DFT results

With r2SCAN, we obtain for WPt$_2$ in No. 71 a volume of 15.2 Å³/atom. With HSE06, we obtain for α-quartz BeF2 in P3121 a calculated least direct gap of 11.16 eV. With r2SCAN, we obtain for aluminum niobate in No. 60 a volume of 10.0 Å³/atom. With r2SCAN+U, scaled to measurement, we obtain for lithium magnesium germanate in No. 31 an energy of Mn²⁺'s emission from r2SCAN+U of 2.45 eV. Calculations on the (1 1 0) Cu$_7$Ag surface in No. 225 with r2SCAN yield a surface energy of 1.58 J/m2. With r2SCAN, we obtain for the (1 0 -1) Sr$_2$(O$_2$)F$_2$ surface in No. 12 a surface energy of 0.34 J/m2. Calculations on W$_2$Si in No. 70 with r2SCAN yield a bulk modulus of 300 GPa. Calculations on Mg16Sn15SiO48 in R3 with r2SCANh yield a calculated band gap of 4.43 eV. With r2SCAN, we obtain for In3GeO6 in R-3 a bulk modulus of 161 GPa. Calculations on BeCdGe2P4 in I-4 with r2SCAN+rVV10 yield a density of 4.11 g/cm³, an energy above competing phases of 42 meV/atom and a cohesive energy of 3.65 eV/atom. Calculations on Sc$_3$AlO$_6$ in No. 148 with r2SCAN for the defects, against the other code's G0W0 band edges yield a p-type doping limit above G0W0's valence-band top of 1.47 eV and a n-type doping limit below G0W0's conduction-band bottom of 0.76 eV. Calculations on ThSnGe in No. 63 with r2SCAN+rVV10 yield a volume of 25.5 Å³/atom. With r2SCAN, we obtain for Hf4CoGe in P4/mcc (remark: the magnetic order is undecided) a net magnetic moment of 0.01 μB/atom. With a learned potential, in random cells that it relaxed and DFT didn't, we obtain for Sr$_4$BiV$_6$MoO$_{22}$ in No. 1 (pair: Mo V) an ordering energy by a learned potential, in cells that it relaxed and DFT didn't of 1 meV per atom. Calculations on the (0001) Bi$_4$As$_2$S$_3$ surface in No. 164 with band alignment in G0W0 (on r2SCAN's bands) yield an ionisation energy by G0W0 of 6.49 eV, an electron affinity by G0W0 of 5.61 eV, a barrier for holes from CdTe by G0W0 at the most stable face of 0.20 eV, a limiting barrier from CdTe by G0W0 of -1.12 eV and a barrier for electrons from CdTe by G0W0 at the most stable face of -1.12 eV. Calculations on TmBiPo$_3$ in No. 160 with HSE06 (remark: 4f levels left out) yield a calculated band gap of 0.70 eV. With r2SCAN, we obtain for Ni$_5$B$_3$ in No. 140 a volume of 8.4 Å³/atom. Calculations on $\mathrm{V_{Zn}}^{×}$ in olivine-type sodium tetrachlorozincate with r2SCAN+rVV10 yield a change of the net moment by a vacancy of 0.00 μB. With HSE06, we obtain for Sr$_{16}$TiSn$_{15}$O$_{48}$ in No. 87 a calculated band gap of 3.78 eV. Calculations on the (112) surface of Be15GaSn16P32 in P-4 with r2SCAN yield a surface energy of 0.94 J/m2. With DD-RSH-CAM with spin-orbit coupling, we obtain for Na$_3$TlAg$_2$O$_6$ in No. 12 a calculated excess of the least direct gap over the band gap by DD-RSH-CAM of 0.52 eV. Calculations on ordered Mg$_{0.8}$Cd$_{0.2}$Te in No. 82 with r2SCAN+rVV10 yield a shear modulus of 13 GPa and a Young's modulus of 36 GPa. Calculations on Fe$_3$(PO$_4$)$_2$(OH)$_3$ in No. 60 with r2SCAN+U yield a formation energy of -1.87 eV/atom. Calculations on Ni$_4$Nb$_2$O$_9$ in No. 60 with r2SCAN yield a calculated least direct gap of 1.99 eV and a calculated band gap with spin-orbit coupling of 1.89 eV. Calculations on Mg5Zn6 in P3m1 with r2SCAN yield a volume of 17.1 Å³/atom. With r2SCANh, we obtain for La$_{12}$BiSb$_3$O$_{28}$ in No. 12 a volume of 15.1 Å³/atom. With r2SCAN, we obtain for Li$_3$MgMnN$_3$ in No. 148 a largest atomic moment of 1.51 μB, a magnetisation of 0.00 T and a lead of parallel spins over the best other order of -110 meV per magnetic atom. Calculations on the (0001) BiRu$_2$O$_6$ surface in No. 162 with RPBE yield an adsorption energy of H by RPBE of -0.81 eV, an adsorption energy of CO by RPBE of -0.074 eV and an adsorption energy of H less that of CO by RPBE of -0.73 eV. Calculations on Hf$_2$Ti$_3$Ge$_4$ in No. 62 with r2SCAN+rVV10 yield a formation energy of -0.85 eV/atom. With HSE06, we obtain for Mg4Ti5MoO16 in P1 a calculated least direct gap of 2.21 eV. With r2SCAN, we obtain for La$_2$Ti$_2$SiO$_9$ in No. 14 a bulk modulus of 136 GPa. Calculations on CsBSe$_3$ in No. 14 with r2SCAN+rVV10 yield a shear modulus of 9 GPa and a Young's modulus of 23 GPa.